r²SCAN+D3(BJ) gives indium telluride (InTe) [P6₃/mmc] a formation energy per atom of -0.45 eV/atom. When InTe (I4/mcm) is measured, the formation enthalpy is -17.2 kcal/mol (298 K).
MACE-MPA-0 (machine-learned potential) predicts that Al2TaNbO8 [Cm] has a formation energy per atom of -3.03 eV/atom.
PBE gives GaAl₃B₂AsP₅ [Cm] a formation energy per atom of -0.31 eV/atom.
LDA predicts that CsRbSnIBr₅ [Imm2] has a formation energy per atom of -1.52 eV/atom.
LDA gives Ca₂SbCl [P3m1] (remark: doubtful: it includes the strain energy of another functional's geometry) a formation energy per atom of -1.57 eV/atom.
PBE gives scandium indium aluminum nitride (Sc₄In₃AlN₈) [Cm] (remark: doubtful: it includes the strain energy of another functional's geometry) a formation energy per atom of -0.93 eV/atom.
MS2 predicts that copper zirconium phosphide (Cu₂ZrP₂) [P3̄m1] (remark: doubtful: it includes the strain energy of another functional's geometry) has a formation energy per atom of -0.64 eV/atom.
PBE gives Nb3Co5Ni3 [Cm] a formation energy per atom of -0.14 eV/atom.
LDA predicts that a 2D sheet of hafnium telluride (HfTe₂) [P3̄m1] (1 ML) (remark: doubtful: it includes the strain energy of another functional's geometry) has a formation energy per atom of -0.73 eV/atom.
r2SCAN predicts that Mg₂TiGeO₆ [R3] has a formation energy per atom of -2.82 eV/atom.
r²SCAN+D4 gives potassium neodymium telluride (KNdTe₂) [R3̄m] (remark: doubtful: it includes the strain energy of another functional's geometry) a formation energy per atom of -1.67 eV/atom.
r²SCAN+rVV10 gives a 2D sheet of 4H-PbI₂ [P6₃mc] (1 ML) a formation energy per atom of -0.94 eV/atom.
PW91 gives Ta3Ge2Si4 [C2] (remark: doubtful: it includes the strain energy of another functional's geometry) a formation energy per atom of -0.33 eV/atom.
PBE+D3(BJ) gives molybdenum tungsten vanadium sulfide (MoW₂VS₈) [Pmm2] a formation energy per atom of -0.97 eV/atom.
LDA gives a 2D sheet of tantalum telluride (TaTe₂) [P6₃mc] (1 ML) (remark: doubtful: it includes the strain energy of another functional's geometry) a formation energy per atom of -0.18 eV/atom.
PBE predicts that copper aluminum titanium oxide (CuAlTi₂O₆) [R3] has a formation energy per atom of -2.54 eV/atom.